Calculations on Hf8C4N3 (space group C2/m) with HSE12 yield a density of states within about 0.4 eV of the Fermi level of 0.185 states/eV per atom. Calculations on La10Ag8ZnCu (space group I4/mmm) with DFT-r2SCAN yield a density of states within about 0.4 eV of the Fermi level of 0.970 states/eV per atom and an energy of mixing from La5Ag4Cu and La5Ag4Zn in the P4/mmm structure of 2.904 meV/atom. Calculations on neutral H(i) in ZrTi2N3 (space group P-3m1) (48-atom supercell) with r²SCAN+rVV10 yield a density of states within about 0.4 eV of the Fermi level of 0.373 states/eV per atom. With AM05, we obtain for GeSi6C (space group Pmm2) a density of states within about 0.4 eV of the Fermi level of 0.087 states/eV per atom. With AM05, we obtain for a neutral C interstitial in YNiP (space group P63/mmc) (36-atom cell) a density of states within about 0.4 eV of the Fermi level of 0.475 states/eV per atom. With DFT-PBEsol, we obtain for neutral Al(Mg) (site 3 of 3) in Mg5In6Al (space group Immm) (36-atom supercell) a density of states within about 0.4 eV of the Fermi level of 0.403 states/eV per atom. Calculations on O(N) in Ba8AuN2 (space group P-1) (1 out of 6) with DFT-HSE06 yield a density of states within about 0.4 eV of the Fermi level of 0.731 states/eV per atom. Calculations on Ti2AlC (space group R-3m) with mTASK yield a density of states within about 0.4 eV of the Fermi level of 0.331 states/eV per atom. Calculations on Hf2ZrW3C6 (space group C2/m) with DFT-PBEsol yield a density of states within about 0.4 eV of the Fermi level of 0.282 states/eV per atom. With DFT-r2SCAN, we obtain for Ga substituting for Ge in orthorhombic Cu2GeSe3 (space group Imm2) (1 in 5) a density of states within about 0.4 eV of the Fermi level of 0.240 states/eV per atom. With DFT-PBEsol, we obtain for Fe3GaGe2 (space group P6/mmm) a density of states within about 0.4 eV of the Fermi level of 0.628 states/eV per atom, a spin polarisation near the Fermi level of -55.07 % and a largest spin moment on one atom of 1.552 μB. Calculations on neutral V(Zr) in ZrCoPt2 (space group I4/mmm) (36-atom supercell) with DFT-PBEsol yield a density of states within about 0.4 eV of the Fermi level of 0.824 states/eV per atom, a spin polarisation near the Fermi level of -50.45 %, a net spin moment of the cell of 13.86 μB and a largest spin moment on one atom of 1.622 μB. Calculations on Cd(Ca) in Ca2Zn3 (space group P4/mbm) (1 out of 12) with DFT-PBEsol yield a density of states within about 0.4 eV of the Fermi level of 0.551 states/eV per atom. Calculations on As(Te) (site 2 of 3) in ordered HfS0.5Te1.5 (space group Pm) (1 out of 12) with DFT (LDA) yield a density of states within about 0.4 eV of the Fermi level of 0.240 states/eV per atom. With DFT-PBEsol, we obtain for a neutral Y vacancy in YAuIn (space group P31m) (27-atom cell) a density of states within about 0.4 eV of the Fermi level of 0.498 states/eV per atom. With DFT-HSE06, we obtain for neutral Li(i) in hexagonal gadolinium trihydride (space group P-3c1) (24-atom supercell) a density of states within about 0.4 eV of the Fermi level of 0.068 states/eV per atom, a net spin moment of the cell of 42.44 μB and a largest spin moment on one atom of 6.907 μB.